[TASK on r2SCAN geometries] InGaZnO4 (R3m) with I on 6.25% of the O sites (3.1×10²¹ cm⁻³), crystal with Ga and Zn in separate layers, periodic array of neutral dopants, site beside 1 Ga and 3 Zn, at the undoped r2SCAN lattice, no spin-orbit coupling (remark: not checked against measurements; the structure may be peculiar to so small a cell; its carriers are neither clearly free nor bound; the valence band edge is ill-defined): average energy of the I p-derived valence-band level, referenced to the valence band maximum = -0.16 eV, bottom of the I p level in the valence band (above the valence band edge) = -0.54 eV, upper edge of the I p states within the valence band, referred to the VBM = 0.08 eV, fractional occupation of the I p level in the VB = 100 %, share on I of the I p level in the valence band = 29 %
[r2SCAN+rVV10] vitreous La2Si2O7, reaction La-O + CH3OH → La-OCH3 + H-O of one molecule with one La-O bond, mean over 3 typical bonds (remark: this method missed its lab check on reaction energies; a learned potential made the glass; the search is unsure in glasses with a metal): Δ_rE relative to the infinitely separated molecule and glass, negative if exoergic = 1.01 eV
[RPBE-D3//r2SCAN+rVV10] N2 on aminated monoclinic-phase HfO2(001), 3.8 μ₂-NH2 and 3.8 μ₂-OH per nm², coverage 0.95 per nm², intact (remark: not checked against measurements; the surface is metastable, as it has a lower form): electronic adsorption energy ΔE_ads, exothermic negative = -0.11 eV
[ωB97X-D3(BJ)] gaseous Sn(Me-amd)2, name: bis(N,N'-dimethylacetamidinato)tin: net atomic charge of tin in the Hirshfeld scheme = 0.31 e, Hirshfeld charge on each N,N'-dimethylacetamidinato ligand = -0.16 e
[hybrid DFT (HSE06)] MgO [Fm-3m], B on Mg's site next to Sc on Mg's site, charge +1, spin 1/2, about Cs symmetry, nucleus: O with 6 Mg at 2.09 to 2.12 Å, 2.99 Å from the atom with the most spin: ¹⁷O isotropic hyperfine coupling constant = -7.12 MHz, anisotropic part b of the ¹⁷O hyperfine interaction (A∥ = a_iso + 2b) = -0.36 MHz, ¹⁷O quadrupolar coupling constant C_Q = 0.47 MHz, η_Q = 0.04, ∫(ρ↑ − ρ↓) dV over the atom's Voronoi cell = 0.002 electrons, s-projected spin magnetization within the atom's PAW sphere = 0.001 electrons
[hybrid DFT (HSE06)] orthorhombic Si2N2O [Cmc21, No. 36], B_i diffusion, path: the lowest for long-range travel along one line, charge +3 (remark: a rival form or path lies close; not checked against measurements): volume of migration, defined as +∂E_m/∂p = -2.1 Å3, dE_m/dε for in-plane biaxial strain, (001) plane (ε > 0 in tension) = -101 meV/%, strain sensitivity of the diffusion (migration) barrier, ∂E_m/∂ε, uniaxial stress along [100], tension positive = -142 meV/%
[r2SCAN+rVV10] Rh3 cluster adsorbed on Si(111) with 1 ML H (H to top Si atom ratio of 1:1), lowest form found, including any reaction with the surface (remark: this method missed its lab check; an atom lies within the surface; the lowest form lies wholly beneath the top layer; it reacts with the surface, and a lower structure may well be missing): formation energy per atom with respect to bulk metal = 0.53 eV
[one-shot HSE06 on r2SCAN+rVV10 orbitals and geometries] a free-standing (110) film of 4 cation layers cut from rutile (P42/mnm) GeO2, 2×1 cell, with 1 × (3 O replaced by 2 N) on each face per 36 Å² cell (remark: not checked against measurements): γ_surf (mean of both faces, relative to the crystal and free NH3 and H2O at 0 K) = 2.34 J m-2, energy relative to bulk rutile (P42/mnm) and free NH3 and H2O at 0 K = 655.0 meV per cation, reaction energy per 3 O replaced by 2 N in the bare film, consuming NH3 and releasing H2O (negative if favorable) = 2.944 eV, IP − IP_bare (each from the bulk valence band edge and averaged over both faces) = -0.36 eV
[r2SCAN ΔSCF on r2SCAN+rVV10 geometries] hydroxylated wurtzite ZnO(0001), with 5.6 bridging OH per nm², C atom (in C8H21N2Sn; bonded to 3 H and C; one of 3 alike) of the adsorbed product of the step O-H* + Sn(tBu)(NMe2)3 → O-Sn(tBu)(NMe2)2* + HNMe2, coverage 0.92 per nm² (remark: its lab check passed, but had no case like this; the slab has an unscreened polarization field; the slab's own field lowers the top's lines by roughly 0.2 eV against the substrate's; the product may have lower forms): C 1s core-level binding energy (CLBE, from the surface's pre-adsorption vacuum level, aligned to one measured peak) = 288.36 eV
[r2SCAN+rVV10] dicobalt hexacarbonyl tert-butylacetylene adsorbed on Ir(111), with a quarter layer of O in fcc hollows (2×2), coverage 0.98 per nm², intact (remark: at best metastable, as a reacted form is lower in r2SCAN+rVV10): largest Co-Co bond length change upon adsorption = 0.255 angstrom, largest Δr(C–H) upon adsorption = 0.190 angstrom
[HSE06 on r2SCAN geometries] amorphous indium gallium zinc oxide with an atomic ratio of In:Ga:Zn = 1:3:2, O atom (of a hydroxyl; neighbours Ga at 1.88 Å (which has 5 O), Zn at 1.96 Å (4 O); H at 1.002 Å; 1.0 Å from the defect) at interstitial H (charge +1; as a hydroxyl; nearest metals Zn at 2.3 Å, Ga at 2.3 Å, Zn at 2.8 Å, Ga at 2.9 Å and Ga at 3.0 Å) (remark: such values missed their lab check; a learned potential made the glass; includes a lasting rearrangement of the glass; the sign means little, as η is near 1): ¹⁷O quadrupole coupling constant (C_Q) = 5.51 MHz, asymmetry parameter η of the electric field gradient tensor = 0.76
[a mean-field microkinetic model on RPBE//rev-vdW-DF2 (worse than guessing on published processes)] thermal ALD of ZrAl3 on the Al-terminated ZrAl3(110) surface of the D0₂₃ structure, with ZrCl4, Al(CH3)3 and H2 as first, second and third reactants, doses: 10 Pa for 2 s then 100 Pa for 10 s then 100 Pa for 10 s, with 5 s purges (remark: this model missed its lab check; saturation is unsure, as dense layers rebuild the surface; no growth of ZrAl3, with solid C favoured; that may be false, as this functional puts deposition too far uphill; the co-reactant alone keeps depositing its own metal): net growth per cycle (GPC) of Al at 300 °C = 0.00 atoms/nm², net growth per cycle (GPC) of Zr at 300 °C = 0.00 atoms/nm²
[HSE06 on r2SCAN+rVV10 geometries] polar orthorhombic HfO2 (space group 29) with cation-site Er at 6.25% and compensating O vacancies on 1.56% of the O sublattice, (111) film at -2% biaxial strain, one quasi-random Hf30Er2O63 cell, uniform polarization reversal through the tetragonal structure (remark: 4f levels left out): calculated E_gap (at the transition state) = 5.43 eV
[DFT (r2SCAN)] h-BN [P63/mmc], Mg on B's site next to Mg on B's site, at the measured lattice, charge -2 (remark: such values missed their lab check, which had only other elements): initial-state B 1s BE shift vs. pristine bulk (one atom, 3.5 Å from defect center) = -2.07 eV, initial-state B 1s BE shift vs. pristine bulk (one atom, 3.9 Å from defect center) = -2.27 eV
[LAK ΔSCF on r2SCAN geometries] amorphous In-Ga-O with In:Ga = 2:1, O atom (neighbours In at 2.03 Å (which has 6 O), In at 2.07 Å (5 O), In at 2.15 Å (6 O); 2.72 Å from the defect) at an O vacancy holding one H (charge +1; as H on metal; the missing O was bonded to 2 In and 2 Ga; nearest metals Ga at 1.8 Å, Ga at 2.6 Å, In at 2.7 Å, Ga at 3.5 Å and Ga at 3.5 Å) (remark: not checked against measurements; a learned potential made the glass; includes a lasting rearrangement of the glass; without the cell's charged background, about 0.2 eV higher per unit of positive charge): ΔE_B(O 1s) with respect to the pristine-film O average = -0.38 eV
[DFT (r2SCAN)] substitutional tin (Sn_In) with additional fluorine near the a-HfO2/a-In2O3 heterointerface, 3.0 Å into the amorphous In2O3 from interface 1 (remark: one site in one model; a metastable level in HSE06; the glass itself may hold the carrier; the same calculation in HSE06 missed its lab check): trap energy E_T − E_V for the +1/0 transition, with respect to the a-In2O3 valence band = 0.14 eV